First-principles data

r2SCAN run on Sb on W's site in amorphous Ru46W28N26, mean over sites (remark: not checked against measurements; a learned potential made the glass; some hops end in hardly any well; only 2 sites gave a value; sites were chosen for an easy hop of the host's atom) finished: barrier to jump into a neighbouring W vacancy = 1.25 eV
RPBE on r2SCAN geometries run on Sb on W's site in amorphous Ni55W45, mean over sites (remark: not checked against measurements; a learned potential made the glass; only 1 site gave a value; sites were chosen for an easy hop of the host's atom) finished: barrier to jump into a neighbouring W vacancy = 0.24 eV
RPBE on r2SCAN geometries run on Zr-for-W substitution in amorphous W64B20N16, mean over sites (remark: not checked against measurements; a learned potential made the glass; other atoms move most in some hops; some hops end in hardly any well; sites were chosen for an easy hop of the host's atom) finished: barrier to jump into a neighbouring W vacancy = 0.47 eV